Computed values

crystal, symmetry, case, theory, remark, result
BeSe2 (beryllium selenide), Pa-3, -, DFT-PBEsol, -, longitudinal speed of sound in a polycrystal 5.241 km/s; transverse speed of sound in a polycrystal 3.123 km/s; elastic Debye temperature 401.9 K
Au4AgZn2Al, R-3m, "neutral Au vacancy (8-fold site), 32-atom cell", AM05, -, density of states within about 0.4 eV of the Fermi level 0.275 states/eV per atom
Rb4AuI2Cl, P2/m, "fluorine replacing chlorine, substituted fraction x = 1/4", WC, doubtful: it includes the strain energy of another functional's geometry, substitution energy -0.79 eV
RbTiSe2 (rubidium titanium selenide), C2/c, "(001)-oriented surface, film 11.0 angstroms in thickness", DFT (LDA), doubtful: it includes the strain energy of another functional's geometry, surface energy 0.70 J/m²